First-principles data

According to rev-vdW-DF2, AlCpI adsorbed on Al/Cu-terminated θ-CuAl2(101) (remark: some starts fell apart, so it may be short-lived) has a shortest bond from adsorbate Al to surface Cu of 2.29 Å, a shortest bond from adsorbate Al to surface Al of 2.88 Å, a shortest bond from adsorbate C to surface Al of 2.43 Å, a Al-C bond length within the adsorbate of 2.14 Å, a longest C-C bond length within the adsorbate of 1.45 Å and a Al-I bond length within the adsorbate of 2.59 Å.